First-principles data

HISS gives Ce substituting for Ti in LiNbO3-type MgTiO3 (space group R3c) (1 in 14) a calculated widest DOS gap near the Fermi level EF of 5.285 eV and a calculated energy gap between occupied and unoccupied states of 5.285 eV. In experiments on undoped MgTiO3 (R-3), the band gap is 3.7 eV (298 K). r²SCAN gives tetragonal Cs₂MgMnCl₆ (space group No. 139) a cell parameter a of 7.204 Å and a lattice parameter c of 10.19 Å. r²SCAN predicts that a tantalum atom occupying a vanadium lattice site (Ta_V) in a sheet of HfZrVS₆ (1/4 substitution) has a work function Φ of 6.2 eV. PBEsol gives a film with its surfaces parallel to the (112̄0) planes of In₄NP₃ (approximately 10 Å thick, with As on the outermost P sites) a ⟨dNN⟩ of 2.383 Å, a z_max − z_min of the atomic positions of 9.081 Å and a substituent–host nearest-neighbor distance in the film of 2.557 Å. HSE06 gives a 2D slab of orthorhombic ScInTe₃ (space group No. 36) (1 monolayer) an effective mass of electrons of 0.29 m_e. r²SCAN gives Ga3Al2NP4 (space group Cm) a mean atomic volume of 18 Å3/atom. HSE06 gives a nitrogen atom occupying an oxygen lattice site (NO) (2-fold site) in orthorhombic LuSeO₃Cl (space group No. 62) (1/12 substitution) a cell parameter a of 7.379 Å, a lattice parameter b of 6.852 Å, a lattice parameter c of 8.700 Å, a mean shortest interatomic distance from the doping site of 1.691 Å and a volume change per atom of 0.963 %. r²SCAN predicts that a vanadium atom occupying a copper lattice site in 2H-ScCuO₂ (5.56% V-doped) has a calculated widest DOS gap near the Fermi level EF of 0.550 eV and a calculated energy gap between occupied and unoccupied states of 0.337 eV. Experimentally, undoped ScCuO2 (phase not stated) has an optical gap of 3.3 eV. vdW-DF2 predicts that neutral interstitial hafnium (Hfᵢ) in triclinic Hf₃Ge (space group No. 1) (periodic cell with 32 atoms) has a density of states N(E) averaged over approximately EF ± 0.4 eV of 0.770 states/eV per atom. r²SCAN predicts that orthorhombic BaAg₅Zn₂ (space group No. 71) has a cell parameter a of 4.301 Å, a lattice parameter b of 7.611 Å, a lattice parameter c of 10.32 Å, a crystallographic density Dx of 7.936 g/cm3, a ⟨dNN⟩ of 2.694 Å and a shortest nearest-neighbor distance of 2.561 Å. SOGGA predicts that monoclinic BaLiBiTe₃ (space group No. 11) has a mean atomic volume of 33 Å3/atom. r²SCAN gives Cd substituting for Ni in NiTa2O6 (space group P42/mnm) (1 in 4) a total spin magnetic moment of the cell of 6 μB and a largest atomic spin magnetic moment of 1.697 μB. SCAN+rVV10 gives rhombohedral Cr₂RhN (space group No. 160) a density of states N(E) averaged over approximately EF ± 0.2 eV of 0.869 states/eV per atom and a ⟨vF⟩ of 2.729 10⁵ m/s. HSE06 gives Zn8S4Se3Te (space group P3m1) a calculated widest DOS gap near the Fermi level EF of 1.232 eV and a calculated energy gap between occupied and unoccupied states of 1.232 eV. PET-OMat-S (machine-learned potential) gives Ba3SrCa2 (space group P4/mmm) a bulk modulus B0 of 10 GPa. HSE06 gives a neutral iron antisite on the niobium site (FeNb) (12-fold site) in tetragonal Nb₅Fe₄Si₄ (space group No. 87) (periodic cell with 26 atoms) a density of states N(E) averaged over approximately EF ± 0.4 eV of 0.329 states/eV per atom, a near-EF spin polarization of 1.97 %, a total spin magnetic moment of the cell of 25.02 μB and a largest atomic spin magnetic moment of 3.083 μB.